Computed values

With PBEsol (partly with r²SCAN force constants) + T-matrix and Boltzmann transport, we obtain for niobium substituting for indium (NbIn) in ZnInGaO4 (IGZO) (R3m, rhombohedral) (ordered host, defect charge +2, defect density 1E20/cm³, carrier scattering of phonons omitted, direction-averaged) (remark: the same calculation in r2SCAN missed its lab check on dopants that give free carriers; the change in the bonds probably reaches beyond the atoms calculated; the real, disordered material conducts heat much less well) a lattice thermal conductivity at room temperature with defect scattering from the mass difference only of 23.0 W/m-K.